Simulation summary

Calculations on CuMgScTe3 [#11] with HSE06 yield a computed band gap of 1.00 eV.